DFT results

[r2SCAN+rVV10] Pmc21 AlInN2(100) [wurtzite (11-20)] on a P21/m ZrSe3(001) substrate: work of separation = 0.46 J/m², shortest distance across = 2.94 Å, interface dipole = 0.29 eV